First-principles data

- BiMg2N [R-3m]: DFT (r2SCAN) a-axis lattice constant 3.305 Å, unit-cell parameter c 22.22 Å